Simulation summary

Formula	Symmetry	Functional	E_f [eV atom⁻¹]
rhombohedral La3ScO6	R-3, No. 148	r²SCAN	-3.7
orthorhombic HgCdSSe	Pmm2, No. 25	r2SCAN+rVV10	-0.5
tetragonal B3N2P	I-4m2, No. 119	AM05	-0.5
HfScCu	P4/nmm	vdW-DF2	-0.2